Calculated properties

We ran ωB97M-V//r²SCAN+rVV10 on the reaction Ga* + 3 F* + 3 Hacac(g) → Ga vacancy + Ga(acac)3(g) + 3 HF(g) at a top Ga atom (originally bonded to 5 F) on amorphous GaF3 (1.39 nm² cell) (remark: r2SCAN+rVV10 missed its lab check on which materials etch; one site of one small amorphous model) and found that its overall reaction energy per atom removed is 1.61 eV.

When the reaction Ni* + 2 Cl* + CH3COOH(g) → Ni vacancy + NiCl(CH3COO)(g) + HCl(g) at a top Ni atom (originally bonded to 5 Cl) on NiCl2(10-14) (1.44 nm² cell) is calculated with r²SCAN+rVV10 (remark: this method missed its lab check on which materials etch), the overall reaction energy per atom removed is 3.56 eV.

When the etch reaction AlF3(s) + 2 NH3(g) → AlF(NH2)2(g) + 2 HF(g) of AlF3 in its bulk form (R-3c) is calculated with ωB97M-V//r²SCAN+rVV10 (remark: only r2SCAN+rVV10 has a lab check's verdict), the overall reaction energy per atom removed is 5.07 eV.

We ran HSE06-D3(BJ)//r²SCAN+rVV10 on the reaction Al* + 3 F* + 3 SiCl4(g) → Al vacancy + AlCl3(g) + 3 SiFCl3(g) at a top Al atom (originally bonded to 3 O and 3 F) on fluorinated α-Al2O3(0001) with 15.3 F/nm² (lateral cell area of 1.37 nm²) (remark: r2SCAN+rVV10 missed its lab check on which materials etch) and found that its overall reaction energy per atom removed is 3.77 eV.